According to r²SCAN+rVV10, TaI2Cl2 (space group #71) has a formation energy of -1.10 eV per atom.
At the HSE06 level, iron cobaltite (space group #74) shows a formation energy of -1.56 eV per atom.
At the r²SCAN+rVV10 level, perovskite dysprosium orthogallate shows a formation energy of -3.09 eV per atom.
At the r²SCAN+rVV10 level, Bi2Sn2Se5 (space group P-3m1) shows a formation energy of -0.44 eV per atom.
According to r²SCAN, Na4ThMo4O16 (space group I41/a) has a formation energy of -2.47 eV per atom.
According to HSE06, CuGaSnSe4 (space group I-4) has a formation energy of -0.53 eV per atom.
According to r²SCAN, Cu2ZnSnTe3Se (space group P1) has a formation energy of -0.32 eV per atom.
According to r²SCAN, LaAuO (space group P4/nmm) has a formation energy of -2.40 eV per atom.
According to HSE06, La7YTi8Sb8O48 (space group #149) has a formation energy of -2.70 eV per atom.
At the r²SCAN level, Sr8CaAg6 (space group #148) shows a formation energy of -0.24 eV per atom.
According to r²SCANh, bismuth copper oxytelluride (space group #129) has a formation energy of -0.61 eV per atom.
According to r²SCAN, W2Be (space group #140) has a formation energy of -0.10 eV per atom.
At the r²SCAN level, PaOsAl2 (space group Fm-3m) shows a formation energy of -0.15 eV per atom.
At the r²SCAN+U level, Ca3LaCr2Ti2O12 (space group P1) shows a formation energy of -3.18 eV per atom.
At the r²SCAN+D4 level, Sb4Te3 (space group #166) shows a formation energy of -0.09 eV per atom.
According to r²SCAN, Y8Sc24ON32 (space group #1) (spin-paired calculation) has a formation energy of -2.07 eV per atom.
According to r²SCAN, Sc2IrO6 (space group #150) has a formation energy of -2.44 eV per atom.
At the r²SCAN level, Ba2Ag5Al5 (space group #65) shows a formation energy of -0.24 eV per atom.
At the r²SCAN+rVV10 level, Ho4In3 (space group #139) shows a formation energy of -0.53 eV per atom.
According to r²SCAN, ZrCoGe3 (space group #57) has a formation energy of -0.40 eV per atom.
At the r²SCAN+rVV10 level, Sc4C2S (space group #166) shows a formation energy of -1.16 eV per atom.
According to r²SCAN+rVV10, CuHg2Te3 (space group #44) has a formation energy of -0.11 eV per atom.
According to r²SCAN, BaPd2Sb (space group #62) has a formation energy of -0.83 eV per atom.
At the r²SCAN+D4 level, 1T-niobium ditelluride shows a formation energy of -0.52 eV per atom.